SrSnAs2 in I4/mcm by HSE06 with spin-orbit coupling → difference between the minimum direct gap and the fundamental gap (HSE06+SOC) 0.67 eV
ThNi5 in P6/mmm by DFT-r2SCAN → calculated density 10.60 g/cc, energy above the convex hull of competing phases -56 meV atom⁻¹, cohesive energy per atom 5.23 eV/atom, DOS at the Fermi level 0.78 per eV per atom
BaPt2Si2 in I4/mmm by DFT-r2SCAN → net spin moment 0.0 μ_B/atom
Cu2O:Na ([Na] = 10^18 cm⁻³, growth temperature 865 °C, anion share 1) by HSE06 defect energies in mass-action equilibrium → log10 of the compensating charge concentration in cm⁻³ 13.96